Simulation summary

At the rigid-ion Morse (force field) level, SnZnCa2BaSiO8 (P3) shows a softest optical mode frequency at q = 0 (negative if unstable) of 64.07 1/cm.